Computed values

## TaYO4 in P2_1, +1% (001) biaxial strain
PBEsol results
electron band mass: 1.34 m_0

## In2NBr in R3m, at 4 GPa
PBEsol results
electron band mass: 0.26 m_0

## GeSi9 in Cm, at 6 GPa
PBEsol results
remark: doubtful
electron band mass: 0.25 m_0

## HfTiO4 in Pc, +0.5% biaxial strain in the (001) plane
PBE results
electron band mass: 2.19 m_0

## Ta2Y2BaO9 in I4/mmm, 4 GPa
vdW-DF-cx results
electron band mass: 0.41 m_0

## Ga2SrSe4 in Cccm, +1.2% (010) biaxial strain
PBEsol results
electron band mass: 0.36 m_0

## Nb2O5 in Pmmn, +0.75% (010) biaxial strain
r2SCAN+rVV10 results
electron band mass: 0.71 m_0
measured: Nb2O5 (α): electron mass = 4 m_e (oxygen-deficient, n-type, Seebeck effect)

## ordered Hf0.5Zr0.5O2 in P2_1
revPBE results
electron band mass: 1.52 m_0

## Al2GaInN4 in Pm, +1.5% (010) biaxial strain
PBEsol results
electron band mass: 0.18 m_0

## PbSrNF in R3m
GLLB-SC results
electron band mass: 0.34 m_0

## Zn2Mg6Te7Se in Imm2, biaxially strained by -2.25% in the (001) plane, cell otherwise fixed
LDA results
electron band mass: 0.29 m_0

## Hf2SeSCl4 in P4/mmm
PBE results
electron band mass: 0.58 m_0